With vdW-DF-cx, we obtain for hexagonal TaMoS2Te2 (P-6m2, no. 187) (+0.8% [0001] uniaxial strain) a density of states within about 0.2 eV of the Fermi level of 0.757 states/eV per atom, an energy relative to the unstrained cell of 0.124 meV/atom and a uniaxial stress, positive in tension of 0.424 GPa.
With SevenNet-l3i5 (machine-learned potential), we obtain for SrCaH4 (Pmn21) a lowest optical phonon at the zone centre (negative if imaginary) of 77.65 cm⁻¹.
With PET-OMat-S (machine-learned potential), we obtain for tetragonal AuSn3 (P4/mmm, no. 123) an energy of formation of 0.1 eV per atom.
Calculations on Cr2SiO5 (Cmc21) with r2SCAN yield a calculated gap between filled and empty bands at the mesh's k-points, which can be wider than the band gap (0 if under 0.1 eV) of 1.19 eV.